When Ti_Si-V_Si pair in Ti5Si3 [P6_3/mcm, no. 193] is calculated with PBEsol + transition-state theory with r2SCAN vibrations (remark: the same calculation in r2SCAN missed its lab check on diffusion in compounds; a lower path may exist), the base-10 logarithm of the point-defect diffusivity (cm²/s) at 300 °C for migration within the basal plane is -29.3.
We ran r2SCAN with spin–orbit coupling on parkerite-type Ni3Bi2Se2 (r2SCAN structure, axes c < b < a) and found that its resistivity scaling figure of merit ρλ (constant-λ approximation, from orientation-averaged σ) is 24.5 ×10⁻¹⁶ Ω m².
We ran r2SCAN with semicore states on an O atom (bonded to 3 Ga at 1.86 to 1.90 Å) in amorphous Ga2O3 (defect-free, quenched sample 4) (remark: such values missed their lab check; a learned potential made the glass) and found that its C_Q (e²qQ/h) of ¹⁷O is 6.12 MHz.
We ran RPBE on Cl substituting for Si at the Σ5 (310)[001] symmetric tilt grain boundary in fluorite CoSi2 (1.12 solute atoms per nm²) (remark: not checked against measurements; a lower structure may exist) and found that its energy of segregation from the same kind of site in bulk CoSi2 to the most stable site (negative if bound) is -1.97 eV.
We ran r2SCAN+rVV10 on a vacuum-separated HfO2 (-101) slab containing 8 cation layers and constructed from the monoclinic structure (space group P21/c) (with 3 × (O added as a peroxide) on each face per 35 Å² cell) (remark: not checked against measurements; the k-mesh can miss a band edge) and found that its VBM depth below the mean vacuum level of the two faces is 7.48 eV, its E_vac − E_CBM averaged over both faces is 3.92 eV and its theoretical E_gap (counting any surface states) is 3.56 eV.
When a free-standing (101) film of 3 cation layers cut from tetragonal (P42/nmc) Hf0.5Zr0.5O2 (indexed on a 3.6 × 3.6 × 5.2 Å cell, Hf and Zr in alternate planes, with 4 × (O replaced by 2 F) on each face per 45 Å² cell) is calculated with r2SCAN on r2SCAN+rVV10 geometries (remark: not checked against measurements), the ΔE_bulk of the parent phase relative to the m-phase (P21/c) is 114.1 meV per cation.
We ran DFT (PBEsol) on B migration by the vacancy mechanism in C54 TiSi2 [Fddd] (path: the lowest for long-range travel along one line, on Si's site, paired with a vacancy of Si) (remark: not checked against measurements) and found that its migration barrier is 0.76 eV.
We ran r2SCAN+rVV10 on the band of the O-H stretch of OH bonded to Hf (one mode per cell) at the reacting site after the step Hf-O-H* + HfCl4 → Hf-O-HfCl3* + HCl (earlier: HfCl4 binds at O-H and loses Cl as HCl, then H2O replaces the grafted group's Cl with OH, releasing HCl (three times)) on α-cristobalite SiO2(101) slab bearing 4.9 single silanols (≡Si-OH) per square nanometer of surface (1.6 nm² cell) (remark: not checked against measurements; the product may have lower forms) and found that its out-of-plane IR intensity per cell is 35 km/mol.
We ran ωB97X-D3(BJ) on gaseous MgCl⁺ (singlet, cation of: magnesium monochloride) and found that its Hirshfeld atomic charge of Mg is 1.21 e and its Hirshfeld atomic charge of Cl is -0.21 e.
We ran detailed balance with unit sticking on optB88-vdW//rev-vdW-DF2 on Ru(0001) with adsorbed Zn(C2H5)F (remark: the same calculation in rev-vdW-DF2 missed its lab check on binding energies) and found that its log10 of the desorption rate constant in s⁻¹ at 200 °C is 0.2, its log10 of the desorption rate constant in s⁻¹ at 300 °C is 3.0 and its log10 of the desorption rate constant in s⁻¹ at 400 °C is 4.8.
We ran LAK on r2SCAN geometries on an In atom (bonded to 6 O at 2.07 to 2.54 Å) in amorphous In-Ga oxide (In:Ga = 3:1) (defect-free, quenched sample 1) (remark: such values missed their lab check, which had only other elements; a learned potential made the glass; the sign means little, as η is near 1) and found that its ¹¹⁵In NMR quadrupolar coupling parameter C_Q is -203 MHz.
We ran r2SCAN meta-GGA on Mo vacancy in Mo [Im-3m] and found that its ΔV_rel, 216-site supercell is -6.3 Å³ and its minimum distance between the vacant lattice site and Mo is 2.71 Å.
When a loss peak (mostly the scissor of NH2 bonded to Si) in the infrared difference spectrum (after less before, reacting groups only, field normal to the surface, 20 cm-1 line width) of the step N-H* + MoO2Cl2 → N-MoO2Cl* + HCl on Si(100)-(2×1) with coadsorbed NH2 and H (one pair per dimer, all NH2 along one edge of the dimer row) (1.2 nm² cell) is calculated with r2SCAN+rVV10 (remark: the product may have lower forms), the harmonic wavenumber is 1569 cm^-1.
When In-Ga-Zn oxide (amorphous, 4:1:1 metal atomic ratio) (defect-free) is calculated with HSE06 on r2SCAN geometries (remark: such values missed their lab check; a learned potential made the glass), the mean size of the quadrupole coupling C_Q of ⁶⁷Zn (highest of 4 quenched samples) is 30.9 MHz, the scatter (1σ) of the mean size of the quadrupole coupling C_Q of ⁶⁷Zn (over 4 quenched samples) is 4.2 MHz, the mean size of the quadrupole coupling C_Q of ⁷¹Ga (mean over 4 quenched samples) is 16.4 MHz, the mean size of the quadrupole coupling C_Q of ⁷¹Ga (lowest of 4 quenched samples) is 14.1 MHz, the mean size of the quadrupole coupling C_Q of ⁷¹Ga (highest of 4 quenched samples) is 18.1 MHz and the scatter (1σ) of the mean size of the quadrupole coupling C_Q of ⁷¹Ga (over 4 quenched samples) is 1.7 MHz.
We ran CCSD(T)//ωB97X-D3(BJ) on F atom elimination from RhF(CO)2 upon gas-phase electron capture to leave the Rh(CO)2⁻ anion (remark: not checked against measurements) and found that its reaction threshold energy from thermochemistry at 0 K is 2.26 eV.
When breakdown of CF3C(O)CC(CF3)O already adsorbed on rhodium (111) into CC(CF3)O* and CF3CO* is calculated with r2SCAN+rVV10//rev-vdW-DF2 (remark: the same calculation in rev-vdW-DF2 missed its lab check; the slab's lower magnetic state isn't used), the activation energy (Ea) relative to the adsorbed reactant state is 0.61 eV.
We ran rev-vdW-DF2 on solid Ga2(OtBu)2(Me)2Cl2 (molecular crystal, space group P21/c, 2 formula units per primitive cell) and found that its crystal density is 1.519 g/cm^3 and its lattice parameter along the unique axis is 15.110 Å.
When a vacant Al site (VAl) in Al3Ni [Pnma, no. 62] is calculated with DFT (PBEsol) (remark: the same calculation in r2SCAN missed its lab check on diffusion in compounds), the effective energy of formation of the defect at 300 °C, stoichiometric crystal is 1.59 eV.
We ran CCSD(T)//ωB97X-D3(BJ) on the gas-phase dissociative ionization e⁻ + SiMe(NH2) → SiMe⁺ + NH2 + 2 e⁻ (remark: not checked against measurements) and found that its reaction threshold energy from thermochemistry at 0 K is 11.51 eV.
We ran scalar-relativistic r2SCAN on a free pair of neutral palladium and thallium atoms (lowest electronic state found, positive if the Tl end is positive) and found that its μ at 0.9 Å separation is 1.58 D, its μ at 1 Å separation is -0.96 D, its μ at 1.1 Å separation is -0.81 D, its μ at 1.2 Å separation is -0.03 D, its μ at 1.3 Å separation is 1.10 D and its μ at 1.4 Å separation is 0.32 D.
When hydrogen at an interstitial site near the interface of nitrided SiO2 with the polar basal faces of 4H-SiC (3.5 Å into the amorphous SiO2 from interface 1, the Si face, (0001), of 4H-SiC against nitrided SiO2, bonded to 1 C at charge +1, bonded to 1 Si at charge -1) is calculated with HSE06 hybrid DFT (remark: one site in one model), the integrated spin density in charge state 0 is 1 μB, the IAO partial charge on H (charge state 0) is 0.00 e and the max. Hirshfeld spin per atom (H, q = 0) is 0.86 μB.
We ran transition-state theory on ωB97M-V//r2SCAN+rVV10 on the reaction Ru(tmm)(CO)2* + H2 → Ru(tmm)(CO)(H2)* + CO on amorphous Si3N4 with 4.3 NH2 and 4.3 NH per nm², carrying the product of Ru(tmm)(CO)3 → Ru(tmm)(CO)2* + CO (1.16 nm² cell, gas at 10 Pa) (remark: not checked against measurements; a lower path may exist; its edge-sharing tetrahedra may be unusually reactive; one patch of a glass that a learned potential made; the slab has a lower form; with estimated vibrations) and found that its base-10 logarithm of the per-site net rate in s⁻¹ at 150 °C, assuming no competing reactions is -20.1, its base-10 logarithm of the per-site net rate in s⁻¹ at 250 °C, assuming no competing reactions is -15.5, its base-10 logarithm of the per-site net rate in s⁻¹ at 350 °C, assuming no competing reactions is -12.4 and its base-10 logarithm of the per-site net rate in s⁻¹ at 450 °C, assuming no competing reactions is -10.1.
When gaseous PtO⁻ (doublet, anion of: platinum monoxide) is calculated with ωB97X-D3(BJ), the zero-point energy correction is 0.051 eV and the ωe is 819 cm^-1.
When Te on O's site in alpha-Al2O3 [R-3c] (charge 0, atom: Al with 5 O at 1.76 to 2.25 Å and 1 Te at 2.36 Å, 2.4 Å from the defect) is calculated with HSE06 ΔSCF on r2SCAN geometries (remark: such values missed their lab check, which had only other elements), the Al 2p BE shift vs. pristine crystal is -0.56 eV.
When the gas-phase reaction CH3NHCH2CH2N(CH3)CH3 → CH3NHCH2CH2NCH3 + CH3 is calculated with a collision-limit estimate on ωB97M-V//PBE0-D3(BJ) with Lindemann falloff (remark: not checked against measurements), the upper bound on the rate constant as log10(k/s⁻¹), 300 °C, 100 Pa N2 is -9.2.
When the gas-phase dissociation GaH2(OH2)⁺ → GaH2⁺ + H2O is calculated with ωB97M-V//ωB97X-D3(BJ) (remark: not checked against measurements), the reaction energy for dissociation at 0 K is 1.58 eV.
When La-doped wurtzite AlN with La on 8.33% of cation sites ((0001) film at +2% biaxial strain, one quasi-random Al44La4N48 cell, uniform polarization reversal through the layered hexagonal structure) is calculated with HSE06 on r2SCAN+rVV10 geometries (remark: not checked against measurements), the polarization reversal barrier is 318.2 meV per formula unit.
When gaseous CoBr (name: cobalt monobromide) is calculated with r2SCAN-D4//ωB97X-D3(BJ) (remark: not checked against measurements; not a one-electron transition, so may not be a spectrum's first strong band), the IE_v is 8.56 eV.
We ran transition-state theory on CCSD(T)//PBE0-D3(BJ) with Lindemann falloff on the gas-phase reaction CH3NC(CH3)NCH2 → CH3NCCH2 + CH2NH (remark: the same calculation in ωB97M-V missed its lab check on main-group rates) and found that its log10 of the rate constant in s⁻¹ at 300 °C in 100 Pa of N2 is -14.9.
We ran ωB97M-V without VV10//ωB97X-D3(BJ) on gaseous Ga(OH)3 (name: trihydroxogallium) and found that its dipole moment μ is 0.02 D.
We ran r2SCAN-D4//ωB97X-D3(BJ) on the gas-phase dissociative electron attachment e⁻ + SnCl3(SMe) → SnCl2(SMe) + Cl⁻ (remark: not checked against measurements) and found that its reaction threshold energy from thermochemistry at 0 K is -0.10 eV.
When a free pair of neutral nickel and rhenium atoms (lowest electronic state found, head-on collision, by centre-of-mass energy) is calculated with scalar-relativistic ωB97M-V (remark: not checked against measurements), the classical turning point at 300 eV is 0.855 Å, the classical turning point at 1000 eV is 0.648 Å and the classical turning point at 3000 eV is 0.4733 Å.